First-principles data

We ran rev-vdW-DF2 on a substitutional hydrogen impurity on a host site 0.7 Å below the stepped (321) face of molybdenum (H sits at the side of the vacancy, whose formation is included) (remark: metastable, as the impurity lies lower away from the site) and found that its height of H relative to the top atomic plane of the clean surface is 0.08 Å, its H off-centering distance is 2.30 Å, its nearest-neighbor H–Mo distance is 1.89 Å, its Bader effective charge of H is -0.42 e and its maximum host-atom displacement is 0.09 Å. We ran rev-vdW-DF2 on subsurface interstitial H under the Si/Ti-terminated C54-TiSi2(131) surface (axes a < b < c, the most weakly bound atom of an adsorbed layer of 9.5 H atoms/nm² (7 per cell), with the others left on the surface, most stable site 2.15 to 4.3 Å deep) and found that its height of H relative to the top atomic plane of the clean surface is -3.57 Å, its nearest-neighbor H–Si distance is 1.80 Å, its nearest-neighbor H–Ti distance is 1.83 Å, its shortest distance from this hydrogen atom to another hydrogen atom of the layer is 4.85 Å and its Bader effective charge of H is -0.58 e.